Compound; Symmetry; System; Functional; Remark; Result
cubic scandium(III) oxide; -; vacancy–N defect pair (V_Sc–N_O), q = +4, point group C1; PBEsol at r²SCAN's lattice; -; mean N–O distance (defect N to 2 O neighbours) 1.244 Å
rhodium aluminide (RhAl); Pm-3m; Ru diffusion by exchange with a vacancy, Ru substituting for Al together with an Al vacancy as the initial state, whose lowest-energy solute-vacancy complex places Ru on an Rh site; DFT (r2SCAN); "not checked against measurements; the host rearranges differently round the pair and the lone vacancy"; impurity–vacancy binding energy (positive if attractive) 0.22 eV
aqueous cleavage of the Si-Si bond of SiF-Si at a corner of a ten-atom cage cut from silicon and capped with H, as on a (111) face (a cluster model of silicon) by water (helped by H3PO4); -; 1 M etchant, 3 more waters treated explicitly, associative channel; ωB97M-V/SMD//B3LYP-D4; this method missed its lab check; "ΔE_elec of the reactant complex vs. separated reactants -33.0 kJ/mol; ΔE‡_el (separated reactants → TS1, Si-O bond formation) 24.2 kJ/mol; ΔE_elec of the intermediate (adduct) vs. separated reactants 17.6 kJ/mol; electronic energy of the second transition state relative to the separated reactants, Si-Si breaks and 2 H transfers 55.7 kJ/mol; relative electronic energy of the product complex (separated reactants set to zero) -103.7 kJ/mol"
zirconium mononitride (ZrN); Fm-3m; interstitial Ar (Ar_i) diffusion, in its equilibrium configuration Ar kicks out a host N atom and occupies its site; r²SCAN+rVV10 on rescaled r²SCAN geometries; "not checked against measurements; the small cell strains the interstitial, raising its energy; the small cell strains the saddle, raising its energy"; "migration barrier for 3D diffusion without ZPE correction 1.71 eV; E_m for 3D diffusion (incl. r2SCAN ZPE) 1.70 eV"
amorphous GaZnO_x (Ga/Zn = 2/1); -; "O atom (bonded to 3 Ga; 3.64 Å from the defect) at interstitial H (charge +1; as a hydroxyl; nearest metals Ga at 2.3 Å, Zn at 2.5 Å, Zn at 2.5 Å, Ga at 2.9 Å and Ga at 3.1 Å)"; DFT (r2SCAN); "such values missed their lab check; a learned potential made the glass"; "C_Q(¹⁷O) -4.34 MHz; quadrupolar asymmetry parameter η_Q 0.83"
amorphous In-Ga-Zn oxide (In:Ga:Zn = 1:1:2); -; In atom (bonded to 5 O at 2.06 to 2.30 Å), defect-free, quenched sample 7; DFT (r2SCAN); "such values missed their lab check, which had only other elements; a learned potential made the glass"; "QCC C_Q for In-115 323 MHz; quadrupolar asymmetry parameter η_Q 0.51"
Al(CH3)2 adsorbed on Al-terminated γ-TiAl(110) precovered with 4.4 N(CH3)2 per nm²; -; A = 1.37 nm²; r²SCAN+rVV10//rev-vdW-DF2; "the same calculation in rev-vdW-DF2 missed its lab check on clean surfaces; the layer rearranges into a higher form than its reference, and a lower one may exist; the slab's lower magnetic state isn't used"; formation energy relative to Al(s), CH4(g) and H2(g) 0.75 eV
Bi on Ta's site in amorphous TaC; -; mean over sites; DFT (r2SCAN); "not checked against measurements; a learned potential made the glass; some hops don't start from their lowest state; only 2 sites gave a value; sites were chosen for an easy hop of the host's atom"; vacancy-mediated migration barrier into an adjacent Ta vacancy 0.83 eV
(21-31) twin in hcp Ru doped with Cl at the boundary; -; solute on the Ru site 1.3 Å away from the interface plane, boundary area of 0.93 nm² per solute atom; DFT (r2SCAN); this method missed its lab check; dopant or impurity segregation energy, bulk Ru substitutional site as zero (negative if trapped) -1.74 eV
diffusion of ruthenium along a Σ7 (321)[-111] symmetrical tilt grain boundary in face-centered cubic rhodium; -; -; DFT (PBEsol); the same calculation in r2SCAN missed its lab check; "E_a along [-111], with any defect formation energy included 2.19 eV; E_a along [1-45], with any defect formation energy included 2.36 eV"
α-Al2O3; R-3c; Ge on Al's site next to Zr on Al's site, in its lowest form at each charge; hybrid DFT (HSE06); not checked against measurements; "lowest eigenvalue of the elastic dipole tensor in charge state 0 (positive for lattice expansion) 27.4 eV; intermediate eigenvalue of the elastic dipole tensor in charge state 0 (positive for lattice expansion) 34.8 eV; largest principal value of the elastic dipole tensor in charge state 0 (positive for lattice expansion) 34.8 eV"
a shorted capacitor of polar (Pca21) ZrO2 (001) between N-ended HfN(111) electrodes; -; 8 cation planes thick, rock-salt HfN strained to fit the film, abrupt single-domain model, polarization counted from cubic fluorite; r²SCAN+rVV10; "not checked against measurements; an electrode reconstructed"; out-of-plane electric field E_z inside the film (negative if antiparallel to P) 0.4 MV/cm